| Formula | Symmetry | Functional | Electronic DOS in a window of about ±0.4 eV centered on the Fermi energy [states/eV per atom] |
|---|---|---|---|
| Cs2Cd2AsBi | P4mm | SG4 | 0.111 |